First-principles data

Formula & Symmetry & Theory & Shear modulus (Hill average) [GPa] & Young's modulus (Hill average) [GPa] & Poisson's ratio (Hill average) & Longitudinal speed of sound in a polycrystal [km/s] & Transverse speed of sound in a polycrystal [km/s] & Elastic Debye temperature [K] \\
\hline
ordered W₀.₅Mo₀.₅GeSi & Cm & SevenNet-l3i5 (machine-learned potential) & 83.90 & 221.2 & 0.318 & 5.871 & 3.031 & 413.5 \\